The (110) surface of rock-salt YN in Fm-3m (3.5 Å film) was studied in PBE, where its EA equals 1.89 eV.
an ordered Sn0.5Si0.5C(11-20) slab in P6_3mc, No. 186 (8.4 Å thick film) was studied in PBE0@PBE, where its EA equals 4.13 eV.
Within PBE, a Na3As-type Na3P(0001) slab (17.7 Å thick film) is found to have an EA of 2.21 eV.
Within PBE, the (010) surface of MgCdZn2Te4 in Cm (4.5 Å film) is found to have an EA of 3.23 eV.
Within r2SCAN, an ordered CdSe0.5Te0.5(11-20) slab in P3m1, No. 156 (8.9 Å thick film) is found to have an EA of 3.93 eV.
The (001) surface of galena (PbS) (17.7 Å thick film) was studied in PBE, where its EA equals 3.36 eV. In the lab, PbS (Fm-3m) shows an electron affinity of 4.6 eV (300 K).
a pyrite-type PtP2(001) slab in Pa-3, No. 205 (11.4 Å thick film) was studied in SCAN, where its EA equals 5.24 eV.
a Na2SeO4(010) slab in Fddd, No. 70 (10.4 Å thick film) was studied in vdW-DF-cx, where its EA equals 3.61 eV.
A (010) film of GaAl2As3 (around 12 Å thick, {110} surface in the parent cubic setting, substitutional Sb on the outermost As sites) was studied in PW91, where its EA equals 4.03 eV.
Within LDA, a sheet of 1T-PtSe2 (2 layers thick) is found to have an EA of 4.88 eV.
A sheet of PbSe in Cmcm, No. 63 (1L) was studied in rev-vdW-DF2, where its EA equals 3.37 eV. Experiment gives PbSe (Fm-3m) an electron affinity of 4.2 eV.
A (110) film of MgO (ca. 8 Å thick, outermost magnesium exchanged for cadmium) was studied in LDA, where its EA equals 4.77 eV.
Within PBE+rVV10L, the (11-20) surface of GeSiCSn in P3m1 (7.5 Å film) is found to have an EA of 4.44 eV.
Within LDA, a sheet of PbSnO2 in P4mm (2 layers) (remark: doubtful) is found to have an EA of 4.27 eV.
Within PBEsol, the (100) surface of IrCoSi2 in P21 (4.6 Å film) is found to have an EA of 4.74 eV.
The (11-20) surface of YSeH in P-6m2 (9.5 Å film) was studied in PW91, where its EA equals 3.16 eV.
Within PBEsol, a high-temperature tetragonal NbPO5(100) slab (16.1 Å thick film) is found to have an EA of 5.27 eV.
Within PBEsol, a wurtzite ZnSe(10-10) slab (3.4 Å thick film) is found to have an EA of 3.43 eV. As measured, ZnSe (F-43m) has an electron affinity of 4.09 eV (approximate value).
a Bi2O2Te(101) slab in I4/mmm, No. 139 (11.4 Å thick film) was studied in PBEsol, where its EA equals 3.39 eV.
A sheet of BiSbTe3 in C2/m (2 layers) was studied in r2SCAN+D3(BJ), where its EA equals 4.33 eV.
Within PBE, an ordered YSc0.5In0.5N2(11-20) slab in R-3m, No. 166 (8.5 Å thick film) is found to have an EA of 2.86 eV.
a Zr2IrAuSn2(11-20) slab in R3m, No. 160 (4.5 Å thick film) was studied in HSE06@PBE (remark: doubtful: the step to a band edge, which was taken from another method's bands, may not hold here), where its EA equals 3.62 eV.
A sheet of GeSb2Se2Te2 in R3m (1 layer) was studied in LDA (remark: doubtful), where its EA equals 5.49 eV.
Within vdW-DF-C09, a sheet of MgSn3O4 in I4mm, No. 107 (1L) (remark: doubtful) is found to have an EA of 2.34 eV.
an AgCuCl2(11-20) slab in P3m1, No. 156 (5.9 Å thick film) was studied in PBEsol, where its EA equals 4.11 eV.
A sheet of AlNbN2Br2 in Pm, No. 6 (1L) was studied in LDA (remark: doubtful), where its EA equals 4.79 eV.
an ordered In0.5Ga0.5N(010) slab in Cm, No. 8 (8.4 Å thick film) was studied in PBE0@PBE, where its EA equals 4.16 eV.
an In5GaAs6(010) slab in Cm, No. 8 (13.0 Å thick film) was studied in LDA, where its EA equals 4.54 eV.
an ordered Mg0.25Hg0.25Zn0.5S(11-20) slab in P3m1, No. 156 (5.9 Å thick film) was studied in HSE06@PBE, where its EA equals 3.56 eV.
an In2O3(100) slab in Pbcn, No. 60 (8.0 Å thick film) was studied in PBE, where its EA equals 4.67 eV. As measured, In2O3 (Ia-3) has an electron affinity of 4.45 eV.
Within PBE0@PBE, the (11-20) surface of Mg3ZnO4 in P3m1 (6.4 Å film) is found to have an EA of 2.33 eV.
Within revPBE+D3(BJ), a sheet of GeAsSe in Pnna, No. 52 (1L) is found to have an EA of 3.62 eV.